Computed values

The (100) surface plane of SrMg2AuGa (I4mm, No. 107) (8.9-Å-thick slab) was studied in PBEsol, where its surface energy γ equals 0.88 J m⁻².

The (100) surface plane of Y2Rh2Au (P4/mbm, No. 127) (3.6-Å-thick slab) was studied in PBEsol, where its surface energy γ equals 1.48 J m⁻².